First-principles data

compound & space group & theory & net magnetic moment [μB per atom] \\
\hline
CrPt & P4/mmm & mBEEF & 0.00 \\
HgMn$_2$Zn$_2$STe$_4$ & No. 1 & PBEsol & 1.00 \\